Computed values

When CoFe3B4 (Pm) is calculated with LDA (VWN), the near-Fermi-level density of states (DOS, window half-width ≈ 0.2 eV) is 0.736 states/eV per atom, the spin polarisation near the Fermi level is -72.67 % and the largest local spin magnetic moment μ_spin is 1.197 Bohr magnetons. When Li3Cd (Fm-3m, #225) is calculated with WC, the near-Fermi-level density of states (DOS, window half-width ≈ 0.2 eV) is 0.453 states/eV per atom and the mean carrier speed at the Fermi energy is 7.712 10⁵ m/s. We ran r²SCAN on In3GaP4 (Pmmm) and found that its near-Fermi-level density of states (DOS, window half-width ≈ 0.2 eV) is 0.338 states/eV per atom. When Ni4AgCuSn2 (R-3m, #166) is calculated with GGA-PBE, the near-Fermi-level density of states (DOS, window half-width ≈ 0.2 eV) is 0.557 states/eV per atom. When rhombohedral Sb is calculated with GGA-PBE (remark: doubtful), the near-Fermi-level density of states (DOS, window half-width ≈ 0.2 eV) is 0.067 states/eV per atom. When SrHgF3 (R3c, #161) is calculated with BLYP, the near-Fermi-level density of states (DOS, window half-width ≈ 0.2 eV) is 0.386 states/eV per atom. We ran RPBE on Cd4SSeTe2 (P4/mmm, #123) and found that its near-Fermi-level density of states (DOS, window half-width ≈ 0.2 eV) is 0.249 states/eV per atom. When ZrTaGe2 (Pmmm, #47) is calculated with GGA-PBE, the near-Fermi-level density of states (DOS, window half-width ≈ 0.2 eV) is 0.519 states/eV per atom, the G_VRH is 59.31 GPa, the isotropic Young's modulus in the Voigt–Reuss–Hill (VRH) scheme is 154.9 GPa, the polycrystalline Poisson's ratio ν (Hill average) is 0.306, the polycrystalline longitudinal sound velocity is 4.714 km/s and the polycrystalline shear wave velocity is 2.491 km/s. We ran GGA-PBEsol on NbCoCu (Imma) and found that its near-Fermi-level density of states (DOS, window half-width ≈ 0.2 eV) is 1.278 states/eV per atom, its spin polarisation near the Fermi level is 5.67 % and its largest local spin magnetic moment μ_spin is 0.225 Bohr magnetons. When a 2D sheet of NbMoS4 (both in-plane lattice constants changed by -1%) is calculated with LDA, the near-Fermi-level density of states (DOS, window half-width ≈ 0.2 eV) is 0.525 states/eV per atom, the E(ε) − E(0) is 3.616 meV per atom and the average in-plane stress σ2D (+ tensile, − compressive) is -1.602 N/m. When LaAsP2 (C2/m) (+1.5% biaxial strain in the (010) plane) is calculated with r²SCAN, the near-Fermi-level density of states (DOS, window half-width ≈ 0.2 eV) is 0.432 states/eV per atom, the E(ε) − E(0) is 3.710 meV per atom and the mean in-plane normal stress in the tension-positive convention is 1.955 GPa. When L12 Pd3Fe is calculated with r²SCAN, the near-Fermi-level density of states (DOS, window half-width ≈ 0.2 eV) is 0.606 states/eV per atom, the mean carrier speed at the Fermi energy is 3.643 10⁵ m/s, the spin polarisation near the Fermi level is -51.09 % and the largest local spin magnetic moment μ_spin is 3.515 Bohr magnetons. Experimentally, it has an ordered moment of 3 μB (for Fe, atomically ordered, neutron diffraction).